formula & symmetry & theory & structural energy difference relative to the P4132 form [meV atom⁻¹] \\
\hline
hcp Mn & P63/mmc & MEAM (force field) & -2.51 \\